| Compound | Space group | System | Functional | Magnetic-ion share of the DMFT DOS at the gap edge where that share is smaller (0 if gapless or if a wide band sets the gap) [%] |
|---|---|---|---|---|
| K₂NiF₅ | P4/mmm | double counting: following, kelvin: 600 | PBEsol+DMFT at 600 K with no U on the anions | 0.00 |
| CuBeO2 | P42/mmc | double counting: following, kelvin: 600 | r2SCAN+DMFT at 600 K | 46 |
| Ti₄O₅ | I4/m | double counting: following, kelvin: 600 | r2SCAN+DMFT at 600 K | 0.00 |
| Cs₃MoO₄ | Pnma | double counting: following, kelvin: 600 | r2SCAN+DMFT at 600 K | 62 |